When a surface Pt atom (bonded to 9 Pt, and to Al of the adsorbate; 0.1 Å above the adsorbate-free surface's top heavy atom; one of 3 alike) beside reacted AlMe3 (split into CH3Al (on Pt) and 2 × CH3 (on Pt)) on pristine Pt(111) (adsorbate coverage of 0.94 per nm²) is calculated with PBEsol ΔSCF on r2SCAN+rVV10 geometries (remark: its lab check passed, but had no case like this; other products may be lower), the E$_{B}$(Pt 4f7/2) (E$_{F}$ = 0, calibrated to one experimental line) is 71.04 eV and the Pt 4f7/2 core-level shift with respect to the substrate line is -0.03 eV.